{"formula": "amorphous Ga-Zn-O with Ga:Zn = 1:5", "case": "Zn atom (bonded to 4 O at 1.94 to 2.04 Å) (the lower in coupling of 2 such), defect-free, melt-quenched sample 6", "xc": "HSE06 on r2SCAN geometries", "remark": "such values missed their lab check; a learned potential made the glass", "quadrupole coupling C_Q of ⁶⁷Zn [MHz]": -14.5}